Calculations on CH3CHI adsorbed on the MeCp-precovered Ru(0001) surface (1.9 MeCp/nm²) (1.59 nm² of surface per periodic cell) with rev-vdW-DF2 (remark: an adsorbed state may be short-lived) yield a minimum bond length from adsorbed-species hydrogen to surface ruthenium of 2.00 Å, a minimum bond length from adsorbed-species iodine to surface ruthenium of 2.77 Å, a maximum C–H bond distance in the adsorbate of 1.21 Å, a length of the C–C bond in the adsorbed state of 1.44 Å and an intra-adsorbate C–I bond length of 2.17 Å.